At the r²SCAN level, VSi4C5 (space group R3m) (with the lattice vectors of HfSi4C5) shows a mean nearest-neighbour distance of 1.935 Å and an average V-site bond length (4 nearest neighbors) of 2.009 Å.

According to r²SCAN, MoCo4Al5 (space group P4/mmm) ((001) in-plane biaxial strain of +2.4%, no out-of-plane cell relaxation) has a mean nearest-neighbour distance of 2.508 Å, a smallest first-neighbour distance of cobalt of 2.463 Å and a distance from cobalt to the furthest atom in its first coordination sphere of 2.492 Å.